Crystal & Space group & Theory & Result & measured \\
\hline
Sr$_{2}$PdO$_{3}$ & Immm & r2SCAN meta-GGA & density ρ 6.05 g/cm3; E$_{hull}$ (compound itself excluded from the hull) -39 meV atom⁻¹; cohesive energy 4.98 eV per atom & density = 6.06 g/cm³ (X-ray density, X-ray powder diffraction) \\
RaSr3Zr4O12 & I4mm & r²SCAN+rVV10 & density ρ 6.07 g/cm3; E$_{hull}$ (compound itself excluded from the hull) 37 meV atom⁻¹; cohesive energy 6.88 eV per atom & - \\
Sc$_{3}$AsTe$_{3}$ & I4$_{1}$32 & r²SCAN+rVV10 & density ρ 5.31 g/cm3; E$_{hull}$ (compound itself excluded from the hull) 19 meV atom⁻¹; cohesive energy 4.79 eV per atom; DOS at E$_{F}$ 0.07 per eV per atom & - \\
KPt$_{3}$Si & P6/mmm & r2SCAN meta-GGA & density ρ 11.83 g/cm3; E$_{hull}$ (compound itself excluded from the hull) 45 meV atom⁻¹; cohesive energy 5.06 eV per atom; DOS at E$_{F}$ 0.26 per eV per atom & - \\
BiFe$_{7}$(PO$_{4}$)$_{8}$ & P1 & r²SCAN+U & density ρ 3.05 g/cm3; E$_{hull}$ (compound itself excluded from the hull) 49 meV atom⁻¹ & - \\
AgNb$_{2}$Te$_{4}$ & C2/m & DFT (PBEsol) & density ρ 7.86 g/cm3; E$_{hull}$ (compound itself excluded from the hull) 44 meV atom⁻¹; DOS at E$_{F}$ 0.53 per eV per atom & - \\
Ba24VSi7O40 & I-4m2 & r²SCAN0 & density ρ 5.82 g/cm3; E$_{hull}$ (compound itself excluded from the hull) 1 meV atom⁻¹ & - \\
GdPt & Pnma & BEEF-vdW & density ρ 12.44 g/cm3; DOS at E$_{F}$ 0.72 per eV per atom & - \\